{"formula": "Au3NbS2SeTe", "sg": "Cm", "xc": "PET-OMat-S+D3(BJ) (machine-learned potential)", "isotropic aggregate VS [km s⁻¹]": 1.582, "Debye temperature from elastic wave velocities [K]": 176.0}
{"formula": "CdCu2GeSSe3", "sg": "P1", "xc": "DFT (PBEsol)", "isotropic aggregate VS [km s⁻¹]": 2.136, "Debye temperature from elastic wave velocities [K]": 255.3}
{"formula": "GeHfO4", "sg": "P21/c", "xc": "DFT (PBEsol)", "isotropic aggregate VS [km s⁻¹]": 3.715, "Debye temperature from elastic wave velocities [K]": 556.1}
{"formula": "CoNi5PtRu", "sg": "P4/mmm", "xc": "DFT (PBEsol)", "isotropic aggregate VS [km s⁻¹]": 3.082, "Debye temperature from elastic wave velocities [K]": 455.2}
{"formula": "TaPt2", "sg": "Immm", "xc": "HSE06 hybrid DFT", "isotropic aggregate VS [km s⁻¹]": 2.399, "Debye temperature from elastic wave velocities [K]": 319.5}
{"formula": "Al3Fe3PtRu2Ti3", "sg": "Imm2", "xc": "PET-OMat-S (machine-learned potential)", "isotropic aggregate VS [km s⁻¹]": 3.562, "Debye temperature from elastic wave velocities [K]": 497.4}
{"formula": "AlBeP3Si", "sg": "Cc", "xc": "DFT (PBEsol)", "isotropic aggregate VS [km s⁻¹]": 4.847, "Debye temperature from elastic wave velocities [K]": 613.9}
{"formula": "La4SSe5", "sg": "Pm", "xc": "DFT (PBEsol)", "isotropic aggregate VS [km s⁻¹]": 2.160, "Debye temperature from elastic wave velocities [K]": 234.6}
{"formula": "Mo3Pt2W3", "sg": "C2", "xc": "MACE-MPA-0 (machine-learned potential)", "isotropic aggregate VS [km s⁻¹]": 1.894, "Debye temperature from elastic wave velocities [K]": 254.4}
{"formula": "As3Ga2In3P2", "sg": "C2", "xc": "DFT (PBEsol)", "isotropic aggregate VS [km s⁻¹]": 2.594, "Debye temperature from elastic wave velocities [K]": 295.2}
{"formula": "In2TaAsO8", "sg": "Cmmm", "xc": "HSE06 hybrid DFT", "isotropic aggregate VS [km s⁻¹]": 3.569, "Debye temperature from elastic wave velocities [K]": 524.4}
{"formula": "CsRbIn2O2", "sg": "Cm", "xc": "DFT-LDA", "isotropic aggregate VS [km s⁻¹]": 1.698, "Debye temperature from elastic wave velocities [K]": 193.1}
{"formula": "Pd2VW", "sg": "Cmmm", "xc": "HSE06 hybrid DFT", "isotropic aggregate VS [km s⁻¹]": 3.022, "Debye temperature from elastic wave velocities [K]": 413.0}
{"formula": "Mg4S2Se2TeZn", "sg": "Cm", "xc": "DFT (PBEsol)", "isotropic aggregate VS [km s⁻¹]": 2.249, "Debye temperature from elastic wave velocities [K]": 257.2}
{"formula": "Au2Ba3I2O4Sr", "sg": "Cm", "xc": "DFT (PBEsol)", "isotropic aggregate VS [km s⁻¹]": 1.527, "Debye temperature from elastic wave velocities [K]": 170.8, "hole effective mass (harmonic mean over directions) [m_0]": 5.000}
{"formula": "Al2S2Se", "sg": "Cc", "xc": "DFT (PBEsol)", "isotropic aggregate VS [km s⁻¹]": 2.734, "Debye temperature from elastic wave velocities [K]": 318.4}
{"formula": "InTi3Zn2", "sg": "Cmmm", "xc": "DFT (PBEsol)", "isotropic aggregate VS [km s⁻¹]": 2.730, "Debye temperature from elastic wave velocities [K]": 360.6}
{"formula": "Al4NP3", "sg": "Cm", "xc": "GFN1-xTB (tight binding)", "isotropic aggregate VS [km s⁻¹]": 3.959, "Debye temperature from elastic wave velocities [K]": 491.0}
{"formula": "Cd4Hg2SSe4Te", "sg": "Cm", "xc": "DFT (PBEsol)", "isotropic aggregate VS [km s⁻¹]": 1.526, "Debye temperature from elastic wave velocities [K]": 167.2}
{"formula": "GeP4PbZn2", "sg": "I-4", "xc": "SevenNet-l3i5+D3(BJ) (machine-learned potential)", "isotropic aggregate VS [km s⁻¹]": 2.138, "Debye temperature from elastic wave velocities [K]": 256.0}
{"formula": "AlCo6Cu3W2", "sg": "I4mm", "xc": "PET-OMat-S (machine-learned potential)", "isotropic aggregate VS [km s⁻¹]": 2.745, "Debye temperature from elastic wave velocities [K]": 398.7}
{"formula": "AgSr2LaSe4", "sg": "P2/m", "xc": "HISS", "isotropic aggregate VS [km s⁻¹]": 2.125, "Debye temperature from elastic wave velocities [K]": 230.4}
{"formula": "H4K4SSe2Te", "sg": "Cm", "xc": "DFT (PBEsol)", "isotropic aggregate VS [km s⁻¹]": 1.412, "Debye temperature from elastic wave velocities [K]": 160.1}
{"formula": "Al3Co2Ir", "sg": "P4/mmm", "xc": "DFT (PBEsol)", "isotropic aggregate VS [km s⁻¹]": 3.669, "Debye temperature from elastic wave velocities [K]": 530.1}